trigonal CoPO4 (space group P3_121) | HSE03 | net spin moment 0.67 μ_B/atom
La7Co2Ag (space group P4/mbm) | DFT (PBE) | net spin moment 0.00 μ_B/atom
monoclinic Fe2CoCu (space group P2/m), +2.4% biaxial strain in the (001) plane | DFT (PBEsol) | net spin moment 1.71 μ_B/atom
rhombohedral Ni3TeO6 (space group R3), spins ferromagnetic | DFT (PBEsol) | net spin moment 0.60 μ_B/atom
orthorhombic FeCoNi2 (space group Pmm2) | DFT (LDA) | net spin moment 1.35 μ_B/atom
trigonal PdCo (space group P3m1) | DFT (LDA) | net spin moment 1.05 μ_B/atom [expt.: PdCo (Fm-3m): saturation moment per atom = 1.16 μB (extrapolated to 0 K and infinite field, magnetic induction)]
4H-BaMnO3 (space group P6_3/mmc), +3% biaxial strain in the (11-20) plane | LDA+U (remark: not the ground state) | net spin moment 0.60 μ_B/atom
L12 FeNi3 (space group Pm-3m), +1.5% uniaxial strain along [001] | WC | net spin moment 1.18 μ_B/atom [expt.: unstrained FeNi3 (Cu3Au type, Pm-3m): saturation moment per atom = 1.2 μB (0 K, ordered state)]
Heusler MnPd2Ge (space group Fm-3m) | TPSS | net spin moment 1.02 μ_B/atom [expt.: saturation moment per atom = 0.8 μB (L21, spontaneous magnetisation at 4.2 or 5 K)]
cubic NiCu (space group Pm-3m) | DFT (PBE) | net spin moment 0.12 μ_B/atom
orthorhombic EuZnSn (space group Immm) | LDA (VWN) | net spin moment 2.34 μ_B/atom
orthorhombic MnFe3Ge8 (space group C222) | DFT (LDA) | net spin moment 0.33 μ_B/atom